At the r2SCAN meta-GGA level, tetragonal NbNi$_{3}$Pt$_{4}$ (space group #139) shows a volume per atom of 13.8 Å³/atom.
At the r2SCAN meta-GGA level, tetragonal ZnGaAlSe$_{4}$ (space group #82) shows a volume per atom of 24.0 Å³/atom.
According to r2SCAN meta-GGA, tetragonal ScPS (space group #129) has a volume per atom of 16.6 Å³/atom.
At the r2SCAN meta-GGA level, orthorhombic CuPdO$_{3}$ (space group #36) shows a volume per atom of 10.4 Å³/atom.
At the r2SCAN meta-GGA level, orthorhombic BaLuCuS$_{3}$ (space group #63) shows a volume per atom of 22.4 Å³/atom.
At the r2SCAN meta-GGA level, Ir4Sn3Ge (space group Pm) shows a volume per atom of 18.5 Å³/atom.
According to r²SCAN+rVV10, Rb4Pu3SnTe8 (space group R-3m) has a volume per atom of 38.3 Å³/atom.
According to r2SCAN meta-GGA, hexagonal Y$_{10}$Al$_{3}$Sb$_{3}$ (space group #189) has a volume per atom of 27.7 Å³/atom.